bare Cu(111), ordered monolayer of the sulfonic acid C10H5F17O3S (R-SO3H → RSO3* + ½ H2, R = 1H,1H,2H,2H-perfluorodecyl), 3.64 molecules per nm², 2 per cell / optB88-vdW on rev-vdW-DF2 geometries (remark: not checked against measurements; noisy by about 0.05 eV) / substrate workfunction (WF) before SAM deposition 5.06 eV